Calculated properties

r2SCAN+D3(BJ)-ATM gives C3H5N9 [P-1] (at 1.5 GPa) an electron effective mass of 1.98 m_e.
HSE06 hybrid DFT predicts that C14H18Br2At2N2 [P-1] has an electron effective mass of 2.75 m_e.
r2SCAN meta-GGA predicts that ZnCN2 [P63/mmc] (remark: doubtful) has an electron effective mass of 0.49 m_e.
r2SCAN meta-GGA predicts that CuGa2PS2 [I-4m2] has an electron effective mass of 0.18 m_e.
PBEsol+D3(BJ) gives C₈H₈OSe₂ [P1̄] (remark: doubtful) an electron effective mass of 6.47 m_e.
PBEsol+D3(BJ) predicts that HgZnS2 [R3m] has an electron effective mass of 0.07 m_e.
GGA-PBEsol gives BaBe₂ZnB₂O₆F₂ [P3̄] (at 4 gigapascals) an electron effective mass of 0.63 m_e.
HSE06 hybrid DFT gives AgZnNbO₄ [I4̄] (+1.5% biaxial (001) strain at constant perpendicular cell length) an electron effective mass of 0.63 m_e.
r2SCAN meta-GGA gives Pb₃Ge₅Se₂Te₆ [Cm] (uniaxial strain ∥ [100]: -1%) an electron effective mass of 0.43 m_e.
r2SCAN meta-GGA predicts that Ca₂SnMg₂Se₅ [I4mm] (at the lattice parameters of Pb₂SnMg₂Se₅) (remark: doubtful) has an electron effective mass of 0.27 m_e.
DFT-LDA gives Ga4Al4TeSe7 [P3m1] an electron effective mass of 0.56 m_e.
r2SCAN meta-GGA gives PbZrO₃ [P2₁/m] (uniaxial strain ∥ [010]: +2.4%) an electron effective mass of 0.71 m_e.